{"formula": "scheelite-type yttrium tantalate", "case": "substitutional W on the Ta site, growth conditions most conducive to defect formation", "xc": "r²SCAN with HSE06 band edges", "E_form (E_F at midgap) [eV]": -0.65}
{"formula": "Ca₄SiN", "sg": "No. 63", "xc": "r²SCAN+rVV10", "convex hull distance ΔE_hull [meV per atom]": 46, "cohesion energy [eV/atom]": 3.78}
{"formula": "TaW", "sg": "P21/m", "xc": "DFT-r2SCAN", "real part ε_1 of the complex permittivity for 633 nm light": -1.9}
{"formula": "ZrTaNi glass (atomic ratio Zr:Ta:Ni = 59:34:7)", "xc": "DFT-r2SCAN", "remark": "a learned potential made the glass", "Young modulus [GPa]": 63.537}
{"formula": "Mg-Hf-Pt compound Mg₂HfPt₉", "sg": "No. 123", "xc": "DFT-r2SCAN", "abs(C_Q) for Hf [MHz]": 154, "highest Hf NQR frequency [MHz]": 33.0}
{"formula": "manganese platinum silicide MnPt₅Si", "sg": "No. 123", "xc": "DFT-r2SCAN", "smallest eigenvalue of the unscreened plasma frequency tensor [eV]": 5.29, "lowest plasmon energy [eV]": 23.84}
{"formula": "rubidium strontium iridium oxide RbSr₂IrO₅", "sg": "No. 71", "xc": "DFT-r2SCAN", "theoretical band gap with SOC [eV]": 0.30}
{"formula": "copper cadmium gallium selenide CuCd₂GaSe₄", "sg": "No. 121", "xc": "HSE06 + spin-orbit coupling", "900 K intrinsic carrier concentration [per cm³]": 9.6e+15}
{"formula": "1L-PbI₂/1L-BiOI", "xc": "r²SCAN+rVV10 with HSE06 band edges", "remark": "this method failed a lab check: barrier for holes", "VBO (bottom layer − the top layer) [eV]": -0.014}
{"formula": "rhombohedral germanium monotelluride", "xc": "HSEsol", "elastic tensor component C33 [GPa]": 49.3, "elastic tensor component C44 [GPa]": 41.9, "elastic tensor component C66 [GPa]": 43.3}
{"formula": "ordered Ca₂Ge₀.₅Si₀.₅", "sg": "No. 166", "case": "p-type conduction", "xc": "HSE06 + spin-orbit coupling", "thermopower S with 1e+18 carriers/cm³ at 300 K [uV/K]": 831, "thermopower S with 1e+19 carriers/cm³ at 300 K [uV/K]": 633, "thermopower S with 1e+20 carriers/cm³ at 300 K [uV/K]": 435, "thermopower S with 1e+21 carriers/cm³ at 300 K [uV/K]": 240}
{"formula": "scandium chromium arsenide ScCrAs₂", "sg": "No. 166", "xc": "r²SCAN + spin-orbit coupling", "magnetocrystalline anisotropy constant [MJ/m³]": -0.0047, "magnetocrystalline anisotropy energy [meV per magnetic atom]": -0.0022}